DFT results

Ca3Au9Sb2 (space group Immm) was studied in r²SCAN, where its interband contribution to ε<sub>2</sub> at 0.5 eV equals 83, its interband contribution to ε<sub>2</sub> at 0.75 eV equals 67, its interband contribution to ε<sub>2</sub> at 1 eV equals 48, its interband contribution to ε<sub>2</sub> at 1.25 eV equals 35, its interband contribution to ε<sub>2</sub> at 1.5 eV equals 25 and its interband contribution to ε<sub>2</sub> at 2 eV equals 19.
Within r²SCAN, Zr<sub>6</sub>AlP<sub>2</sub> (space group P-62m, #189) is found to have a reflectance dip wavelength of 460 nm and a R<sub>min</sub> at the reflectivity dip of 43 %.
Within r²SCAN+rVV10, K<sub>4</sub>InCl<sub>5</sub> (space group C2/m, #12) is found to have a zz component of the In electric-field-gradient tensor in its principal axis system of 0.50 ×10²¹ V/m², a η of the EFG at In of 0.78, a magnitude of the In quadrupole coupling constant of 9.29 MHz and a highest nuclear quadrupole resonance frequency of indium of 1.47 MHz.
SrYNi<sub>2</sub>Ge<sub>4</sub> (space group Amm2, #38) was studied in r²SCAN, where its per-atom electron population of the occupied Y(4d) states equals 2.1, its E<sub>F</sub>-referenced center of mass of the occupied Y 4d partial DOS equals -2.71 eV, its per-atom electron population of the occupied Ni(3d) states equals 8.9, its E<sub>F</sub>-referenced center of mass of the occupied Ni 3d partial DOS equals -2.22 eV, its per-atom electron population of the occupied Ge(4s) states equals 1.5 and its E<sub>F</sub>-referenced center of mass of the occupied Ge 4s partial DOS equals -8.91 eV.
Within r²SCAN, Mn<sub>2</sub>AlSi (space group Pmmm, #47) is found to have a reflectivity at 450 nm of 51 %, a reflectivity at 550 nm of 51 %, a reflectivity at 633 nm of 52 % and a reflectivity at 650 nm of 53 %.
Within HSE06, CsGaAl2Cl8 (space group R-3) is found to have a calculated VBM–CBM gap of 5.4 eV.
TiTa<sub>4</sub>Ir<sub>5</sub> (space group P4/mmm, #123) was studied in r²SCAN, where its closest Ti–Ir contact distance equals 2.65 Å and its closest Ta–Ir contact distance equals 2.79 Å.
Within r²SCAN, K<sub>3</sub>CaHP<sub>2</sub>O<sub>8</sub> (space group C2/m, #12) is found to have an electron effective mass at 29° from the normal to the ab plane of 0.50 mₑ, a m<sub>e</sub>*[010] of 0.54 mₑ and an electron effective mass at 29° from the a axis of 0.54 mₑ.